Computed values

Rh(cyclo[C(CHCH3)CHCHCHCH])(chd) adsorbed on Rh(211), chd: 1,3-cyclohexadiene | rev-vdW-DF2 (remark: this method missed its lab check; some starts fell apart, so it may be short-lived) | formation energy (against Rh(s), CH4(g) and H2(g)): 9.29 eV
W(110) with adsorbed CFO | optB88-vdW//rev-vdW-DF2 (remark: the same calculation in rev-vdW-DF2 missed its lab check) | formation energy (against H2O(g), CH4(g), HF(g) and H2(g)): 0.68 eV
CCCH(O)CHCHCH ring adsorbed on Ru(10-11) | optB88-vdW//rev-vdW-DF2 (remark: the same calculation in rev-vdW-DF2 missed its lab check) | formation energy (against H2O(g), CH4(g) and H2(g)): 5.58 eV
N on O's site in amorphous In-Ga-Zn oxide (In:Ga:Zn = 5:1:3), at an O site originally bonded to Zn at 1.91 Å, Zn at 1.98 Å, In at 2.16 Å, In at 2.23 Å, Fermi level at the conduction band minimum, against ½N2 and ½O2 | hybrid DFT (HSE06) (remark: a learned potential made the glass; not checked against measurements, and a related check on crystals missed; one site in one model) | formation energy (charge +1): 5.44 eV | formation energy (charge -1): 3.77 eV
oxygen interstitial (O_i) in a-InGaZnO4 quenched at a rate of 270 K/ps, at a site where it rests at charge 0 as a peroxide ion, with O bonded to Zn at 2.00 Å, In at 2.07 Å, Ga at 2.30 Å, and O bonded to Ga at 1.95 Å, In at 2.31 Å, In at 2.56 Å, Fermi level at the conduction band minimum, against ½O2 | DFT (r2SCAN) (remark: a learned potential made the glass; not checked against measurements, and a related check on crystals missed; one site in one model) | formation energy (charge 0): 0.98 eV
CH3C(CH2)NC(CH3)N adsorbed on Al/Ni-terminated NiAl(110) | rev-vdW-DF2 (remark: this method missed its lab check) | formation energy (against CH4(g), NH3(g) and H2(g)): 4.79 eV
MoO(acac) adsorbed on Mo(110), acac: acetylacetonate | rev-vdW-DF2 (remark: this method missed its lab check) | formation energy (against Mo(s), CH4(g), H2O(g) and H2(g)): 1.40 eV
SiCl3 adsorbed on Sc/Si-terminated ScSi(010) (axes c < a < b) | r2SCAN+rVV10//rev-vdW-DF2 (remark: the same calculation in rev-vdW-DF2 missed its lab check; the program warned about an electronic state; some starts fell apart, so it may be short-lived) | formation energy (against HCl(g), SiH4(g) and H2(g)): -4.73 eV
CH2C(C)OH adsorbed on Cu(111) | rev-vdW-DF2 (remark: this method missed its lab check) | formation energy (against CH4(g), H2O(g) and H2(g)): 5.13 eV
SiClI adsorbed on Si-terminated Mo3Si(110) | rev-vdW-DF2 (remark: this method missed its lab check) | formation energy (against HCl(g), SiH4(g), HI(g) and H2(g)): -2.80 eV
an O vacancy near the interface of orthorhombic Hf0.5Zr0.5O2(100) on amorphous SiO2, 5.7 Å into the amorphous SiO2 from interface 1, at a site bonded to 2 Si, Fermi level at the VBM of orthorhombic Hf0.5Zr0.5O2, against O2 molecules | HISS (remark: one site in one model; not checked against measurements) | formation energy (charge 0): 5.80 eV
atomic P adsorbed on Si-terminated C54-TiSi2(111) | r2SCAN+rVV10//rev-vdW-DF2 (remark: the same calculation in rev-vdW-DF2 missed its lab check) | formation energy (against PH3(g) and H2(g)): -0.77 eV
Si vacancy close to the SiO2/4H-SiC interface, SiO2 covering both polar faces of the 4H-SiC, 3.2 Å into the 4H-SiC from interface 1, the Si face, (0001), of 4H-SiC against SiO2, at a site bonded to 4 C, Fermi level at the VBM of 4H-SiC, against Si | DFT (r2SCAN) (remark: one site in one model; not checked against measurements) | formation energy (charge -1): 8.41 eV | formation energy (charge -2): 10.13 eV | formation energy (charge -3): 12.52 eV | formation energy (charge -4): 15.40 eV
O-vacancy defect near the interface of an amorphous SiO2 film on amorphous InGaZnO4, 0.7 Å from interface 2 in a-InGaZnO4, coordinated by 1 In, 1 Si and 1 Zn, EF at the a-InGaZnO4 VBM, chemical potential referenced to O2 molecules | hybrid DFT (HSE06) (remark: one site in one model; not checked against measurements) | formation energy (charge +1): 1.92 eV | formation energy (charge 0): 4.88 eV
Hf(NH3)F3 adsorbed on Hf/N-terminated HfN(100) | rev-vdW-DF2 (remark: this method missed its lab check; the program warned about an electronic state) | formation energy (against Hf(s), HF(g), NH3(g) and H2(g)): -7.75 eV
SiClF on the Ni/Si-terminated NiSi(010) surface (b < a < c setting) | rev-vdW-DF2 (remark: this method missed its lab check) | formation energy (against HF(g), SiH4(g), HCl(g) and H2(g)): -3.13 eV
chlorine substituting for oxygen in amorphous In2O3, O site with original O–In bond lengths of 2.06, 2.13, 2.21 and 2.44 Å, EF at the CBM, referenced to ½Cl2 and ½O2 | HISS (remark: a learned potential made the glass; not checked against measurements; one site in one model) | formation energy (charge +1): 1.74 eV
an O vacancy near the interface of amorphous ZrO2 on amorphous Al2O3, 1.1 Å into the amorphous Al2O3 from interface 2, at a site bonded to 2 Al + 1 Zr, Fermi level at the VBM of amorphous ZrO2, against O2 molecules | HISS (remark: one site in one model; a lower structure may be missing; not checked against measurements) | formation energy (charge +2): -2.65 eV
Al(N(CH3)2)2* on Al/Ir-terminated IrAl(110) | RPBE//rev-vdW-DF2 (remark: the same calculation in rev-vdW-DF2 missed its lab check) | formation energy (against Al(s), CH4(g), NH3(g) and H2(g)): 2.71 eV
Ir(211) with adsorbed CH2CCCHCHC | rev-vdW-DF2 (remark: this method missed its lab check) | formation energy (against CH4(g) and H2(g)): 5.24 eV
CHC* on Co/Si-terminated CoSi(100) with Si* preadsorbed at 16.2 nm⁻², A = 1.17 nm² | RPBE//rev-vdW-DF2 (remark: the same calculation in rev-vdW-DF2 missed its lab check on clean surfaces; the surface itself rearranges; the layer rearranges into a lower form than its reference; the layer is metastable) | formation energy (against CH4(g) and H2(g)): 2.87 eV | change in adsorption energy from the clean surface (positive if weaker): -0.90 eV
CH3N(C)CH2CH adsorbed on Al/Co-terminated CoAl(110) | r2SCAN+rVV10//rev-vdW-DF2 (remark: the same calculation in rev-vdW-DF2 missed its lab check; the energy of spin polarization is rev-vdW-DF2's; the program warned about an electronic state; the slab's lower magnetic state isn't used) | formation energy (against CH4(g), NH3(g) and H2(g)): 4.07 eV
an N vacancy near the interface of Si4O5N2 on Si(001), 0.1 Å into the amorphous Si4O5N2 from interface 2, at a site bonded to 3 Si, Fermi level at the VBM of Si, against N2 molecules | hybrid DFT (HSE06) (remark: one site in one model; includes a wider rearrangement of the stack; not checked against measurements) | formation energy (charge -1): 3.93 eV
Rh(cyclo[CCHCHCHCH])(CO)2 adsorbed on Si-terminated MnP-type RhSi(011) (axes b < a < c) | optB88-vdW//rev-vdW-DF2 (remark: the same calculation in rev-vdW-DF2 missed its lab check) | formation energy (against Rh(s), CH4(g), H2O(g) and H2(g)): 7.96 eV